## ZrCdGa2 in P4/mmm
PET-OMat-S (machine-learned potential) results
remark: without LO-TO splitting
highest zone-center phonon frequency: 204 cm⁻¹

## TiNi2 in Fd-3m
HSEsol results
volume: 12 Å³ per atom

## LaPdGe2Si in I4mm
DFT-r2SCAN results
density of states within about 0.2 eV of the Fermi level: 0.244 states/eV per atom
Drude plasma energy (mean over directions): 4.910 eV
Drude plasma energy (in the basal plane): 5.639 eV
Drude plasma energy (along c): 2.957 eV
resistivity times mean free path, ρλ (mean over directions): 18.75 10⁻¹⁶ Ω m²
resistivity times mean free path, ρλ (in the basal plane): 14.62 10⁻¹⁶ Ω m²

## Ti2CrH2 in I4/mmm
DFT-r2SCAN results
formation energy: -0.2 eV per atom

## B1 BeTe
RPA@r2SCAN results
formation energy: 0.0 eV per atom

## LaIr2SiAs in I4mm
DFT-PBEsol results
density of states within about 0.2 eV of the Fermi level: 0.369 states/eV per atom
shear modulus (Hill average): 94.27 GPa
Young's modulus (Hill average): 236.3 GPa
elastic constant C11: 296.5 GPa
elastic constant C12: 117.4 GPa
elastic constant C13: 98.23 GPa

## Na2AlGaS4 in I-4
DFT-PBEsol results
remark: without LO-TO splitting
highest zone-center phonon frequency: 449 cm⁻¹

## Ca4HgO5 in I4/m
DFT-r2SCAN results
lattice constant a: 7.609 Å
lattice constant c: 4.789 Å
density: 5.281 g/cm³
mean distance to the nearest neighbour: 2.354 Å

## VNbSiGe in Pmm2, in the TiNbSiGe lattice
DFT-HSE06 results
theoretical band gap: 0.0 eV

## BaMgTe2 in Cm
PBEsol+D3(BJ) results
volume: 31 Å³ per atom

## Ti2MoGa2 in C2/m
DFT-r2SCAN results
mean distance from the Ga site to its 12 nearest neighbours: 2.819 Å

## YLaAl2O6 in R-3
DFT (LDA) results
hole mass (harmonic mean over directions): 1.491 m_e